{"compound": "Fe3O4 (iron(II,III) oxide)", "space_group": "I41/amd", "method": "BLYP", "density of states within about 0.4 eV of the Fermi level [states/eV per atom]": 1.004, "spin polarisation near the Fermi level [%]": -26.13, "largest spin moment on one atom [μB]": 3.889, "observed": "Fe3O4 (Fd-3m): ordered moment 3.82 μB (for Fe, A site, polarized neutron diffraction)"}
{"compound": "Heusler SnRu2Cr", "method": "DFT (PBEsol)", "remark": "not the ground state", "density of states within about 0.4 eV of the Fermi level [states/eV per atom]": 0.571, "spin polarisation near the Fermi level [%]": 85.49, "largest spin moment on one atom [μB]": 2.265, "magnetocrystalline anisotropy (positive for an easy axis) [meV/atom]": 0.000, "magnetocrystalline anisotropy per volume (positive for an easy axis) [MJ/m³]": 0.000, "orbital moment of the most magnetic element [μB]": -0.002}
{"compound": "Hf3Zr3CoSb2", "space_group": "P-62m", "method": "WC", "density of states within about 0.4 eV of the Fermi level [states/eV per atom]": 0.839}
{"compound": "NiMg2Si (10-10) surface", "space_group": "P63/mmc", "system": "10.6 Å thick layer", "method": "r2SCAN+rVV10", "density of states within about 0.4 eV of the Fermi level [states/eV per atom]": 0.333}